Simulation summary

When a free-standing [0001] NW (diameter 0.56 nm) of Pd<sub>2</sub>Si (P-62m) (periodic Pd<sub>4</sub>Si<sub>2</sub> cell of 6 atoms, current parallel to the wire, at 300 K) is calculated with r²SCAN (remark: not checked against measurements; partly reconstructed from the ideal cut), the conductance in the ballistic limit (Fermi energy shifted by -0.2 eV) is 3.96 G₀, the conductance in the ballistic limit (Fermi energy shifted by -0.1 eV) is 4.00 G₀, the conductance in the ballistic limit (Fermi energy shifted by +0.1 eV) is 4.93 G₀ and the conductance in the ballistic limit (Fermi energy shifted by +0.2 eV) is 4.99 G₀.
When a free-standing [100] NW (diameter 0.85 nm) of AlTi (P4/mmm) (indices of the four-atom cell, 14 atoms per repeat, as Al7Ti7, 300 K, current along the wire) is calculated with RPBE on rescaled r²SCAN geometries (remark: not checked against measurements; another spin state competes), the conductance in the ballistic limit (Fermi energy shifted by -0.2 eV) is 2.98 G₀, the conductance in the ballistic limit (Fermi energy shifted by -0.1 eV) is 2.71 G₀, the conductance in the ballistic limit (Fermi energy shifted by +0.1 eV) is 2.66 G₀ and the conductance in the ballistic limit (Fermi energy shifted by +0.2 eV) is 3.13 G₀.
When a free-standing [100] NW (diameter 0.48 nm) of AlRu (Pm-3m) (periodic Al<sub>2</sub>Ru<sub>2</sub> cell of 4 atoms, current parallel to the wire, at 300 K) is calculated with r²SCAN (remark: not checked against measurements; a lower magnetic state may have been missed), the conductance in the ballistic limit (Fermi energy shifted by -0.2 eV) is 4.43 G₀, the conductance in the ballistic limit (Fermi energy shifted by -0.1 eV) is 4.01 G₀, the conductance in the ballistic limit (Fermi energy shifted by +0.1 eV) is 3.17 G₀ and the conductance in the ballistic limit (Fermi energy shifted by +0.2 eV) is 2.97 G₀.
We ran PBEsol + non-self-consistent spin-orbit coupling on rescaled r²SCAN geometries on a free-standing [111] NW (diameter 0.99 nm) of Nb (Im-3m) (12 atoms per unit cell, T = 300 K, transport along the wire axis) (remark: not checked against measurements; the relaxation wasn't fully converged; functionals differ widely on its moments) and found that its ballistic Landauer conductance is 12.5 G₀, its Sharvin conductance per unit area is 1.30 ×10¹⁵ S/m², its ballistic conductance per unit area relative to bulk is 0.677 and its σ/σ<sub>bulk</sub> in the constant relaxation time approximation with τ = τ<sub>bulk</sub> is 0.398.
When a free-standing [110] NW (diameter 0.42 nm) of NbP (I4<sub>1</sub>md) (periodic Nb<sub>2</sub>P<sub>2</sub> cell of 4 atoms, current parallel to the wire, at 300 K) is calculated with r²SCAN (remark: not checked against measurements; the relaxation wasn't fully converged; magnetic here, unlike the bulk, perhaps spuriously), the conductance in the ballistic limit (Fermi energy shifted by -0.2 eV) is 1.49 G₀, the conductance in the ballistic limit (Fermi energy shifted by -0.1 eV) is 1.50 G₀, the conductance in the ballistic limit (Fermi energy shifted by +0.1 eV) is 1.53 G₀ and the conductance in the ballistic limit (Fermi energy shifted by +0.2 eV) is 1.99 G₀.
When a free-standing 1.25 nm diameter [100] nanowire of NbAs (I41md) (24 atoms per repeat, as Nb12As12, 300 K, current along the wire) is calculated with PBEsol on rescaled r²SCAN geometries (remark: not checked against measurements; partly reconstructed from the ideal cut; functionals differ widely on its moments; its moments gain little, and may vanish with more k-points), the conductance in the ballistic limit (Fermi energy shifted by -0.2 eV) is 4.54 G₀, the conductance in the ballistic limit (Fermi energy shifted by -0.1 eV) is 2.80 G₀, the conductance in the ballistic limit (Fermi energy shifted by +0.1 eV) is 2.68 G₀ and the conductance in the ballistic limit (Fermi energy shifted by +0.2 eV) is 2.75 G₀.
We ran RPBE on rescaled PBEsol geometries on a free-standing [110] NW (diameter 0.66 nm) of AlCo (Pm-3m) (periodic Al<sub>6</sub>Co<sub>6</sub> cell of 12 atoms, current parallel to the wire, at 300 K) (remark: not checked against measurements) and found that its ballistic Landauer conductance is 3.24 G₀, its Sharvin conductance per unit area is 0.718 ×10¹⁵ S/m², its ballistic conductance per unit area relative to bulk is 1.71, its σ/σ<sub>bulk</sub> in the constant relaxation time approximation with τ = τ<sub>bulk</sub> is 1.41 and its percentage of ballistic conductance carried by majority-spin electrons is 62 %.
When a free-standing [111] NW (diameter 0.59 nm) of CoSi (P2<sub>1</sub>3) (periodic Co<sub>10</sub>Si<sub>10</sub> cell of 20 atoms, current parallel to the wire, at 300 K) is calculated with PBEsol on rescaled r²SCAN geometries (remark: not checked against measurements; a lower magnetic state may have been missed), the ballistic Landauer conductance is 1.52 G₀, the Sharvin conductance per unit area is 0.424 ×10¹⁵ S/m², the ballistic conductance per unit area relative to bulk is 5.44, the σ/σ<sub>bulk</sub> in the constant relaxation time approximation with τ = τ<sub>bulk</sub> is 4.41 and the percentage of ballistic conductance carried by majority-spin electrons is 6.0 %.